Computed values

initially adsorbate-free Ru(0001) slab with Cl added at an areal density of 1.3 nm⁻², recoil ejection of RuCl from the surface, kick along the outward normal to the group fragment of 1 Ru and 1 Cl as a whole with ligands that it shared with its neighbours, which has 9 Ru-Ru and 2 Cl-Ru bonds to the surface and whose Ru lies 1.95 Å below the highest atom, 0.76 nm² cell at 0 K, one trajectory after a recoil of 8.844 eV
functional: r2SCAN molecular dynamics
magnetic moment within the fragment of 1 Ru and 1 Cl's atomic spheres (at 169.09 fs): 3.20 μB
magnetic moment within the fragment of 1 Ru and 1 Cl's atomic spheres (at 245 fs): 3.00 μB